Calculated properties

Calculations on the La-Ru-Ag compound La₄RuAg (C2/c) with DFT-r2SCAN yield a volume per atom of 32.9 Å3/atom. With DFT-r2SCAN, we obtain for strontium niobium oxide (Sr₂Nb₂O₇) (C2/m) an effective mass of electrons of 2.80 m_0. With DFT-r2SCAN, we obtain for PrRh₂B₂C (I4/mmm) a worst-axis resistivity scaling figure of merit ρ0 × λ of 16.2 ×10⁻¹⁶ Ω m². Calculations on platinum aluminum chromium oxide (PtAlCrO₆) (P4₂nm) with DFT-r2SCAN yield a total magnetic moment per atom of 0.11 μ_B/atom.